Computed values

Calculations on CoNi$_2$Al$_2$ (space group R$\bar{3}$m, no. 166) with DFT-r2SCAN yield a length of lattice vector a of 2.639 Å, a length of lattice vector c of 29.41 Å, a D$_{calc}$ of 6.464 g cm⁻³, a nearest-neighbor distance averaged over all atoms of 2.466 Å and a shortest nearest-neighbor distance of 2.456 Å. Calculations on Al substituting for Ni (6-fold site) in ScNi5 (space group P6/mmm) (10% Al) with DFT-PBEsol yield a N(E) within ~0.4 eV of E$_F$ of 1.026 states/eV per atom, a highest spin moment of any atom of 0.000 Bohr magnetons and a spin polarization around the Fermi energy of -3.84 %. Calculations on A15 V$_3$Pt (space group Pm$\bar{3}$n, no. 223) with rev-vdW-DF2 yield a N(E) within ~0.4 eV of E$_F$ of 1.246 states/eV per atom. With SCAN, we obtain for PtTe (space group P6$_3$/mmc, no. 194) a N(E) within ~0.4 eV of E$_F$ of 0.532 states/eV per atom. With MGGAC, we obtain for a neutral rhodium vacancy defect (site 2 of 2) in Rh$_3$Pd (space group I4/mmm, no. 139) (32-atom supercell) a N(E) within ~0.4 eV of E$_F$ of 1.461 states/eV per atom. With DFT (LDA), we obtain for a neutral Al vacancy in CrAl (space group P4/nmm) (32-atom cell) a N(E) within ~0.4 eV of E$_F$ of 0.706 states/eV per atom. Calculations on Mg5ZnGa4 (space group P4/mmm) with DFT-r2SCAN yield a length of lattice vector a of 3.288 Å and a length of lattice vector c of 16.99 Å. With rVV10, we obtain for ruthenium replacing tantalum (13-fold site) in Ta$_2$Se (space group P4/nmm, no. 129) (1-in-16 replacement) a N(E) within ~0.4 eV of E$_F$ of 0.577 states/eV per atom.